Calculated properties

r2SCAN meta-GGA predicts that α-strontium metasilicate (under biaxial strain of -1% in the (010) plane) has an energy relative to the unstrained cell of 1.572 meV/atom and a mean in-plane stress, positive in tension of -1.501 GPa.

r2SCAN meta-GGA predicts that intermetallic Fe3Co3Pd2 (Fmmm) (remark: doubtful: it relaxed to a cell whose proportions differ from the given one's by over 8%) has a net magnetic moment of 1.9 μB/atom.

rMS-RPBEl predicts that lead mercury telluride (PbHg3Te4) (Pm) (remark: doubtful: it includes the strain energy of another functional's geometry) has an energy relative to the Amm2 order of -0.003 meV/atom.

BEEF-vdW predicts that Zr2MoC2 (P-6m2) has a volume of 15 Å³/atom.

r2SCAN+D3(BJ) gives AsGaSe2Te (R3m) (at 8 GPa) a density of states within about 0.2 eV of the Fermi level of 0.232 states/eV per atom.

DFT (PBEsol) gives SnSi5N8 (I-4) a volume of 10 Å³/atom.

r2SCAN meta-GGA predicts that HfSnPt2S8 (P2/m) (+1% biaxial strain in the (001) plane) has a calculated band gap of 0.0 eV.

MS0 predicts that chalcopyrite CuGaTe2 (I-42d) has a formation energy of -0.3 eV/atom. As measured, CuGaTe2 (I-42d) has a formation enthalpy of -168.2 kJ/mol.

optB88-vdW+U+SOC predicts that intermetallic Gd2AgZn (P4/mmm) (under biaxial strain of +1% in the (001) plane) has a density of states within about 0.2 eV of the Fermi level of 0.709 states/eV per atom, a largest spin moment on one atom of 6.979 μB and a largest orbital moment on one atom, in size of 0.005 μB.

r2SCAN meta-GGA predicts that Cd3Ga3Si2SbO14 (P321) has a calculated band gap of 2.7 eV.

PET-MAD-S 1.6 (machine-learned potential) predicts that ordered Cd0.8Zn0.2S (I-4m2) has an elastic constant C44 of 26.31 GPa, a Poisson's ratio (Hill average) of 0.367, a longitudinal speed of sound in a polycrystal of 4.327 km/s, a transverse speed of sound in a polycrystal of 1.982 km/s and an elastic Debye temperature of 230.2 K.

DFT (PBEsol) predicts that intermetallic Cd2LuPt (Cmcm) (using the Cd2LaPt cell parameters) has a density of states within about 0.2 eV of the Fermi level of 0.472 states/eV per atom.